DFT results

| crystal | space group | functional | remark | energy of mixing from CsCdCl3 and CsHgCl3 in the Pm-3m structure [meV/atom] |
|---|---|---|---|---|
| Cs₂CdHgCl₆ | Fm3̄m, No. 225 | TPSS | doubtful: the cell and its end members may not have kept one structure | 3.577 |